With r2SCAN, we obtain for an O atom (bonded to 1 In and 3 Zn; 3.65 Å from the defect) at an O vacancy holding one H (charge +1; as H on metal; the missing O was bonded to 2 In and 2 Zn; nearest metals Zn at 1.7 Å, Zn at 2.0 Å, In at 2.1 Å, In at 3.0 Å and In at 3.5 Å) in amorphous InGaZnO4 quenched at 270 K/ps (remark: such values missed their lab check; a learned potential made the glass) a ¹⁷O QCC (C_Q) of 2.90 MHz and an electric field gradient asymmetry parameter of 0.49.